Simulation summary

oxygen vacancy near the Al2O3/In0.5Ga0.5As(110) interface, 4.2 Å into the amorphous Al2O3 from interface 2, the lower (110) face of In0.5Ga0.5As against Al2O3, at a site bonded to 3 Al | HSE06 (remark: one site in one model; this method missed its lab check) | isotropic Al-27 hyperfine coupling of the atom with the most spin (charge state +1): 453.0 MHz